Computed values

amorphous-phase InGaZnO4, O atom (bonded to 1 In and 2 Ga; 2.96 Å from the defect) at interstitial H (charge -1; as a hydroxyl; nearest metals Ga at 2.2 Å, Ga at 2.5 Å, Ga at 2.7 Å, Zn at 2.8 Å and In at 3.0 Å)
functional: LAK on r²SCAN geometries
remark: such values missed their lab check; a learned potential made the glass; metals trap two of the electrons, and in HSE06 such forms are almost never as stable as charge +1; includes a lasting rearrangement of the glass
¹⁷O quadrupolar coupling constant C_Q: 4.81 MHz